Calculations on HfO2 (P42/nmc, tetragonal) with PBEsol yield an elastic modulus C44 of 30.20 GPa.
With LDA, we obtain for Sn3CGe2 (P3m1) an elastic modulus C44 of 39.13 GPa.
With MACE-MPA-0 (machine-learned potential), we obtain for In4Al2P3Sb3 (P3m1, trigonal) an elastic modulus C44 of 19.23 GPa, a VRH Poisson's ratio of 0.321, an empirical-model Hv of 3.349 GPa, a longitudinal sound speed in the polycrystalline material of 4.264 km/s, a polycrystalline shear wave velocity of 2.191 km/s and a Debye temperature derived from elastic moduli of 237.5 K.
Calculations on BiSbSe3 (R3m, rhombohedral) with LDA yield an elastic modulus C44 of 35.84 GPa.
Calculations on Na4ZnPAs (R3m, rhombohedral) with MACE-MPA-0 (machine-learned potential) yield an elastic modulus C44 of 7.66 GPa, a VRH Poisson's ratio of 0.301, a longitudinal sound speed in the polycrystalline material of 4.371 km/s, a polycrystalline shear wave velocity of 2.333 km/s and a Debye temperature derived from elastic moduli of 262.0 K.
Calculations on Fe6PtPd (P4/mmm, tetragonal) with PET-OMat-S (machine-learned potential) yield an elastic modulus C44 of 69.33 GPa, a VRH Poisson's ratio of 0.370, a longitudinal sound speed in the polycrystalline material of 4.109 km/s, a polycrystalline shear wave velocity of 1.864 km/s and a Debye temperature derived from elastic moduli of 266.2 K.
Calculations on LuS (Fm-3m) (on the lattice of YS) with PBE yield an elastic modulus C44 of 11.39 GPa and a VRH Poisson's ratio of 0.328.
Calculations on Au3Zn (Pm-3m) with PBEsol yield an elastic modulus C44 of 31.04 GPa, a VRH Poisson's ratio of 0.434, a longitudinal sound speed in the polycrystalline material of 3.353 km/s, a polycrystalline shear wave velocity of 1.147 km/s and a Debye temperature derived from elastic moduli of 153.2 K.
With PET-OMAD-S (machine-learned potential), we obtain for Ag4Rh2HgSi (R3m) an elastic modulus C44 of 20.60 GPa.
Calculations on CSi3 (P-4m2, tetragonal) with PET-OMAD-S (machine-learned potential) yield an elastic modulus C44 of 101.8 GPa.
Calculations on RhIrAl2 (P4/mmm, tetragonal) with MACE-MPA-0 (machine-learned potential) yield an elastic modulus C44 of 125.4 GPa, a VRH Poisson's ratio of 0.297, a longitudinal sound speed in the polycrystalline material of 5.922 km/s, a polycrystalline shear wave velocity of 3.181 km/s and a Debye temperature derived from elastic moduli of 443.4 K.
Calculations on Cd4GeSiO8 (P3m1) with SevenNet-l3i5 (machine-learned potential) yield an elastic modulus C44 of 35.49 GPa, a VRH Poisson's ratio of 0.392, a longitudinal sound speed in the polycrystalline material of 4.659 km/s, a polycrystalline shear wave velocity of 1.964 km/s and a Debye temperature derived from elastic moduli of 273.1 K.
With PET-MAD-S 1.6+D3(BJ) (machine-learned potential), we obtain for wurtzite GaSb (P63mc, hexagonal) an elastic modulus C44 of 25.97 GPa, a VRH Poisson's ratio of 0.247, an empirical-model Hv of 4.747 GPa, a longitudinal sound speed in the polycrystalline material of 4.093 km/s, a polycrystalline shear wave velocity of 2.371 km/s and a Debye temperature derived from elastic moduli of 256.7 K. In the lab, GaSb (F-43m) shows a Knoop hardness of 450 kgf/mm² (300 K), a longitudinal speed of sound of 4.26 km/s (298 K) and a transverse speed of sound of 2.52 km/s. In the lab, GaSb (cubic, F-43m) shows a Debye temperature of 269 K (300 K). In the lab, GaSb (sphalerite, F-43m) shows a Poisson's ratio of 0.3.
With SevenNet-0 (machine-learned potential), we obtain for InBNP (P3m1, trigonal) an elastic modulus C44 of 22.91 GPa, a VRH Poisson's ratio of 0.358, a longitudinal sound speed in the polycrystalline material of 5.183 km/s, a polycrystalline shear wave velocity of 2.438 km/s and a Debye temperature derived from elastic moduli of 338.6 K.
With SevenNet-l3i5 (machine-learned potential), we obtain for HgSnSiO (R3m, rhombohedral) an elastic modulus C44 of 15.19 GPa, a VRH Poisson's ratio of 0.373, a longitudinal sound speed in the polycrystalline material of 3.339 km/s, a polycrystalline shear wave velocity of 1.502 km/s and a Debye temperature derived from elastic moduli of 175.2 K.
Calculations on ordered Ta0.5Nb0.5C (P4/mmm, tetragonal) with PET-MAD-S 1.6 (machine-learned potential) yield an elastic modulus C44 of 86.14 GPa, a VRH Poisson's ratio of 0.260, a longitudinal sound speed in the polycrystalline material of 6.121 km/s, a polycrystalline shear wave velocity of 3.485 km/s and a Debye temperature derived from elastic moduli of 515.4 K.
Calculations on TaW2MoN4 (P3m1, trigonal) with PET-OMAD-S (machine-learned potential) yield an elastic modulus C44 of 47.31 GPa.
Calculations on Ruddlesden-Popper Sr2SnO4 (I4/mmm) (at 4 GPa) with PET-OMat-S (machine-learned potential) yield an elastic modulus C44 of 62.41 GPa, a VRH Poisson's ratio of 0.275, a longitudinal sound speed in the polycrystalline material of 6.220 km/s, a polycrystalline shear wave velocity of 3.467 km/s and a Debye temperature derived from elastic moduli of 467.5 K.
Calculations on B2 KI with PBE yield an elastic modulus C44 of 2.37 GPa and a VRH Poisson's ratio of 0.314. In experiments on KI (Fm-3m), the Poisson's ratio is 0.29 (polycrystal, 298 K).
With SevenNet-0 (machine-learned potential), we obtain for Ti2MoN3 (P-3m1, trigonal) an elastic modulus C44 of 125.7 GPa.
Calculations on chalcopyrite ZnGeAs2 with PBE yield an elastic modulus C44 of 47.48 GPa, a VRH Poisson's ratio of 0.243, a longitudinal sound speed in the polycrystalline material of 4.620 km/s, a polycrystalline shear wave velocity of 2.692 km/s and a Debye temperature derived from elastic moduli of 310.3 K. When it is measured, the transverse speed of sound is 2.73 km/s and the Debye temperature is 263 K (from elastic constants).
Calculations on Fe6PtNi (P4/mmm) with PET-OMat-S (machine-learned potential) (remark: doubtful: it relaxed to a cell whose proportions differ from the given one's by over 8%) yield an elastic modulus C44 of 95.94 GPa, a VRH Poisson's ratio of 0.338, a longitudinal sound speed in the polycrystalline material of 4.488 km/s, a polycrystalline shear wave velocity of 2.219 km/s and a Debye temperature derived from elastic moduli of 321.6 K.
Calculations on GaBP2 (P-4m2, tetragonal) with MACE-MPA-0 (machine-learned potential) yield an elastic modulus C44 of 68.04 GPa.
With PET-OMat-S (machine-learned potential), we obtain for ScBi2FeO6 (R3) an elastic modulus C44 of 44.58 GPa, a VRH Poisson's ratio of 0.298, a longitudinal sound speed in the polycrystalline material of 4.703 km/s, a polycrystalline shear wave velocity of 2.524 km/s and a Debye temperature derived from elastic moduli of 352.7 K.
Calculations on In3B4As3Sb4 (R3m) with PET-OMAD-S (machine-learned potential) yield an elastic modulus C44 of 18.91 GPa.
Calculations on Sr5Ag4Al (P4/mmm, tetragonal) with SevenNet-l3i5 (machine-learned potential) yield an elastic modulus C44 of 13.10 GPa.
With MACE-MPA-0+D3(BJ) (machine-learned potential), we obtain for InAlO3 (R32) an elastic modulus C44 of 84.21 GPa, a VRH Poisson's ratio of 0.300, a longitudinal sound speed in the polycrystalline material of 7.283 km/s, a polycrystalline shear wave velocity of 3.892 km/s and a Debye temperature derived from elastic moduli of 588.3 K.
Calculations on Ca (Fm-3m) (at 8 GPa) with WC yield an elastic modulus C44 of 23.90 GPa.
Calculations on Mn2Co5Pt (P4/mmm, tetragonal) with PET-OMat-S (machine-learned potential) yield an elastic modulus C44 of 159.0 GPa, a VRH Poisson's ratio of 0.198, a longitudinal sound speed in the polycrystalline material of 5.374 km/s, a polycrystalline shear wave velocity of 3.298 km/s and a Debye temperature derived from elastic moduli of 481.5 K.
With PET-OMat-S (machine-learned potential), we obtain for Al3Ga2P3As2 (R3m, rhombohedral) an elastic modulus C44 of 38.97 GPa, a VRH Poisson's ratio of 0.247, an empirical-model Hv of 6.679 GPa, a longitudinal sound speed in the polycrystalline material of 6.124 km/s, a polycrystalline shear wave velocity of 3.551 km/s and a Debye temperature derived from elastic moduli of 419.2 K.
With PET-OMat-S (machine-learned potential), we obtain for LaRh5 (P6/mmm, hexagonal) an elastic modulus C44 of 59.53 GPa, a VRH Poisson's ratio of 0.335, a longitudinal sound speed in the polycrystalline material of 4.834 km/s, a polycrystalline shear wave velocity of 2.408 km/s and a Debye temperature derived from elastic moduli of 309.1 K.
Calculations on CdZnSn2O6 (R3, rhombohedral) with SevenNet-l3i5 (machine-learned potential) yield an elastic modulus C44 of 20.91 GPa, a VRH Poisson's ratio of 0.369, a longitudinal sound speed in the polycrystalline material of 5.193 km/s, a polycrystalline shear wave velocity of 2.362 km/s and a Debye temperature derived from elastic moduli of 339.6 K.